Simulation summary

r2SCAN on r2SCAN+rVV10 geometries predicts that a C atom (in C6H15O3Ti; bonded to H, O and 2 C; one of 2 alike) of the adsorbed product of the step O-Ti(OiPr)3* + H2O → O-Ti(OH)(OiPr)2* + iPrOH (earlier: Ti(OiPr)4 binds at O-H and loses OiPr as iPrOH) on surface-hydroxylated m-HfO2(-111) (2.3 OH_t and 2.3 OH_br per nm²) (coverage = 0.76/nm2) (remark: the product may have lower forms) has a C Bader charge (ground state) of 0.50 e, a Q_Bader of C (final state, incl. core-hole charge) of -0.58 e, a number of electrons gained by the adsorbate on core-hole formation from Bader analysis, which overestimates the charge transfer of 0.16 and a range of initial-state C 1s core-level shifts among like atoms (max − min) of 0.27 eV.

r2SCAN on r2SCAN+rVV10 geometries predicts that a C atom (in C2H6In; bonded to 3 H and In; C-In 2.15 Å) of reacted InMe3 (split into C2H6In (on F and O) and CH3 (on Zn)) on fluorinated wurtzite ZnO(10-10), with 11.9 F per nm² (coverage 0.75 per nm²) (remark: the surface is metastable, as it has a lower form; other products may be lower) has a C Bader charge (ground state) of -0.50 e, a Q_Bader of C (final state, incl. core-hole charge) of -1.24 e and a number of electrons gained by the adsorbate on core-hole formation from Bader analysis, which overestimates the charge transfer of 0.14.